Computed values

trigonal Hf$_{7}$Ti$_{2}$Bi$_{6}$ [#165] by DFT-r2SCAN -> mean atomic volume 26.2 Å³/atom
cubic LaPtCu$_{4}$ [#216], (211) slab by DFT-r2SCAN -> γ$_{surf}$ 1.32 J/m²
hexagonal AuHg$_{2}$ [#194], (11-21) slab by r2SCAN+rVV10 (remark: perhaps lowered by a distortion) -> γ$_{surf}$ 0.45 J/m²
monoclinic Ti$_{7}$CuAl$_{4}$ [#6], (201) slab by DFT-r2SCAN -> γ$_{surf}$ 1.89 J/m²
hexagonal vanadium(III) sulfide [#182] by DFT-r2SCAN -> ρ 4.06 g cm⁻³, cohesive energy 4.85 eV atom⁻¹ [observed: V2S3 (phase not stated): density 4.7 g/cm³ (specific gravity)]
TaN2H2 [R3m] by r2SCAN+rVV10 -> ρ 8.01 g cm⁻³, decomposition energy (negative if stable) 92 meV per atom, cohesive energy 5.26 eV atom⁻¹
orthorhombic SrNb$_{2}$Se$_{4}$ [#57] by r2SCAN+rVV10 -> shear elastic modulus 38 GPa, elastic modulus 97 GPa
rhombohedral Ni$_{8}$Zn$_{3}$Ga$_{3}$Sn$_{10}$ [#160] by DFT-r2SCAN -> mean atomic volume 17.8 Å³/atom
rhombohedral Ba$_{6}$Cd$_{2}$As$_{2}$S$_{5}$ [#166], neutral point defect V$_{S}$, S-rich regime by DFT-r2SCAN -> formation energy E$_{f}$ 4.83 eV
Ti6C2O [P42/mnm] by DFT-r2SCAN -> magnetic moment 0.00 μB per atom
orthorhombic YSc$_{3}$C$_{3}$ [#17] by r2SCAN+rVV10 -> mean atomic volume 14.5 Å³/atom
tetragonal W$_{4}$Re [#87] by DFT-r2SCAN -> ρ 19.52 g cm⁻³, decomposition energy (negative if stable) 27 meV per atom, cohesive energy 7.86 eV atom⁻¹, Fermi-level density of states 0.65 per eV per atom
orthorhombic Co$_{3}$NiPt$_{5}$ [#44], (019) slab by DFT-r2SCAN -> r²SCAN adsorption energy of O 0.08 eV
orthorhombic MgBeS$_{2}$ [#33], (320) slab by DFT-r2SCAN -> γ$_{surf}$ 0.57 J/m²
tetragonal Mg$_{3}$Ag$_{5}$ [#115] by DFT (LDA) -> ρ 7.64 g cm⁻³, Fermi-level density of states 0.31 per eV per atom
hexagonal BaPt$_{2}$Au$_{3}$ [#191] by DFT-r2SCAN -> mean atomic volume 21.0 Å³/atom
Ge9Se16F4 [P1] by r2SCAN+rVV10 -> ρ 4.41 g cm⁻³, decomposition energy (negative if stable) 16 meV per atom, cohesive energy 3.55 eV atom⁻¹
rhombohedral Y$_{2}$N [#166] by DFT-r2SCAN -> shear elastic modulus 31 GPa, elastic modulus 82 GPa
monoclinic La$_{2}$AuSi$_{2}$ [#12] by DFT-r2SCAN -> mean atomic volume 24.4 Å³/atom
Y3Cu3Sb4 [I-43d] by DFT-r2SCAN -> magnetic moment 0.00 μB per atom
LiMgSn2Ta3WO16 [P1] by DFT-r2SCAN -> formation enthalpy -2.60 eV atom⁻¹
Y3BiO3 [C2/m], Cr on Y's site by r2SCAN, against HSE06's band edges -> depth of the deepest CTL from the closest band edge 0.23 eV
tetragonal copper aluminate [#141], (110) slab by r2SCAN+U+rVV10 (remark: may be polar) -> γ$_{surf}$ 1.95 J/m²
tetragonal Ge$_{2}$SiO$_{6}$ [#136] by DFT-HSE06 -> formation enthalpy -2.03 eV atom⁻¹